First-principles data

## gaseous W(CO)(NH3), name: ammine(carbonyl)tungsten
ωB97M-V without VV10//ωB97X-D3(BJ) results
dipole moment: 5.82 D

## gaseous Ir(EtCp)(SiH3)2
ωB97X-D3(BJ) results
dipole moment: 5.20 D